Simulation summary

We ran r2SCAN on HSE06 geometries on a nearest-neighbor Sr_Hf–W_Hf pair in baddeleyite-type HfO2 (charge -2, spin 1, about C1 symmetry, nucleus: Hf with 7 O at 2.04 to 2.24 Å, 3.53 Å from the atom with the most spin) (remark: hardly checked against measurements for such a metal; the isotropic part lacks core polarization) and found that its isotropic component of the ¹⁷⁷Hf hyperfine tensor is 4.01 MHz and its axial part (A∥ − A_iso)/2 of the ¹⁷⁷Hf hyperfine tensor is 0.19 MHz.